First-principles data

| compound | system | method | remark | standard ΔG at 25 °C [kJ mol⁻¹] |
|---|---|---|---|---|
| aqueous conversion of [Zn(C2H7O7P2)(H2O)4]⁺ (octahedral, singlet, ligand bound by 2 phosphoryl O, protonated at alcohol O and phosphoryl O ×3) to [Zn(C2H7O7P2)(H2O)4]⁺ (octahedral, singlet, ligand bound by 1 alcohol OH and 1 phosphoryl O, protonated at coordinated alcohol O and phosphoryl O ×3) | ligand, in any protonation state: 1-hydroxyethane-1,1-diphosphonate | r²SCAN-D4/SMD//B3LYP-D4 with no outer waters | not checked against measurements | -0.4 |
| aqueous conversion of [Ca(C4H4O6)(H2O)5] (dodecahedral, singlet, ligand bound by 2 alcohol OH and 1 carboxyl O, protonated at coordinated alcohol O ×2) to [Ca(C4H4O6)(H2O)6] (square antiprismatic, singlet, ligand bound by 1 alcohol OH and 1 carboxyl O, protonated at alcohol O and coordinated alcohol O) | balanced by liquid water; ligand, in any protonation state: L-tartrate | ωB97M-V/SMD//B3LYP-D4 with 12 explicit outer waters and a learned potential's vibrations | not checked against measurements; unsure by about 10 kJ/mol | 20.0 |
| aqueous conversion of [Zr(O2)(OH)3(H2O)]⁻ (roughly trigonal prismatic, singlet, ligand bound by 2 O) to [Zr(O2)(OH)3]⁻ (trigonal bipyramidal, singlet, ligand bound by 2 O) | balanced by liquid water; ligand, in any protonation state: peroxide | ωB97M-V/SMD//B3LYP-D4 with no outer waters | not checked against measurements | 5.0 |
| aqueous conversion of [Al(C3H6NO3)(H2O)4]²⁺ (octahedral, singlet, ligand bound by 1 amine N and 1 carboxyl O, protonated at alcohol O) to [Al(C3H7NO3)(OH)(H2O)4]²⁺ (octahedral, singlet, ligand bound by 1 carboxyl O, protonated at alcohol O and amine N) | balanced by liquid water; ligand, in any protonation state: L-serinate | ωB97M-V/SMD//B3LYP-D4 with no outer waters | not checked against measurements | 7.5 |